Simulation summary

r2SCAN meta-GGA gives the (10-10) facet of NiAs-type CuSn (3.6 Å thick layer) an electron work function of 4.4 eV.
optB88-vdW predicts that the (111) facet of NiW3 (Pm-3m, #221) (4.5 Å thick layer) has an electron work function of 4.9 eV.
DFT-LDA predicts that the (110) facet of L21 AlNi2Nb (6.3 Å thick layer) has an electron work function of 4.2 eV.
DFT (PBEsol) gives the (001) facet of Al3Zn2 (Immm, #71) (14.1 Å thick layer) an electron work function of 4.1 eV.
r2SCAN meta-GGA gives the (110) facet of NiPdFeMn (P4mm, #99) (7.6 Å thick layer) an electron work function of 4.4 eV.
DFT (PBE) predicts that a free-standing 2D crystal of ordered W0.5Mo0.5Te2 (Pmn2_1, #31) (number of layers: 2) has an electron work function of 4.3 eV.
r2SCAN+SOC gives the (111) surface of In (Im-3m) (5.5 Å film) an electron work function of 4.2 eV. In the lab, In (I4/mmm) shows a work function of 4.15 eV (polycrystal).
DFT-LDA gives the (010) facet of Ti5ZrN6 (C2/m, #12) (9.2 Å thick layer) an electron work function of 3.6 eV.
DFT (PBE) predicts that a neutral sulfur antisite on the niobium site (S(Nb)) in a sheet of NbS2 (niobium(IV) sulfide) (supercell size: 36 atoms) has an electron work function of 6.0 eV.
DFT-LDA predicts that the (001) facet of ReSTe (F-43m, #216) (10.0 Å thick layer) has an electron work function of 4.7 eV.
DFT (PBE) predicts that the (110) surface of fluorite-type PtGa2 (Fm-3m) (10.5 Å film) has an electron work function of 4.5 eV.
DFT-LDA predicts that an iodine dopant on a selenium site (I(Se)) in a sheet of ordered AlSe0.5S0.5 (1 of 9 replaced) (remark: doubtful) has an electron work function of 4.4 eV.
DFT-LDA gives the (010) facet of Ta3Hf (Cmmm, #65) (11.8 Å thick layer) an electron work function of 4.5 eV.
DFT (PBEsol) predicts that the (10-10) facet of Al5Mo (P6_322, #182) (4.3 Å thick layer) has an electron work function of 4.5 eV.
DFT (PBEsol) gives the (11-20) facet of RuMo (P-6m2, #187) (6.9 Å thick layer) an electron work function of 4.2 eV.
WC predicts that the (110) facet of TaScGe4 (F222, #22) (4.4 Å thick layer) has an electron work function of 3.8 eV.
PBE+D3(BJ) gives a free-standing 2D crystal of TiSSe (P3m1, #156) (number of layers: 2) (remark: doubtful) an electron work function of 5.5 eV.
DFT (PBE) predicts that the (11-20) facet of Y3Si2I (P-3m1, #164) (8.3 Å thick layer) has an electron work function of 3.1 eV.
optB88-vdW gives a sheet of 1T-PtSe2 (P-3m1) (4 layers) (remark: doubtful) an electron work function of 5.0 eV.
r2SCAN+rVV10 gives the (110) facet of SnWTe4 (Imma, #74) (11.1 Å thick layer) (remark: doubtful: the cells may differ in a second way, such as a distortion that only some of them made, so their differences needn't come from the stated change) an electron work function of 4.7 eV.
DFT (PBEsol) predicts that the (100) facet of NiPdSi2 (Pmn2_1, #31) (10.2 Å thick layer) has an electron work function of 4.8 eV.
r2SCAN meta-GGA gives the (001) facet of rocksalt hafnium(III) nitride (11.3 Å thick layer) an electron work function of 2.1 eV. Experiment gives HfN (Fm-3m) a work function of 3.7 eV.
DFT (PBE) gives the (010) facet of CdPdCa2 (Amm2, #38) (6.2 Å thick layer) an electron work function of 3.1 eV.
DFT (PBEsol) predicts that the (110) facet of NiCoRu2 (Pmmm, #47) (8.4 Å thick layer) has an electron work function of 5.2 eV.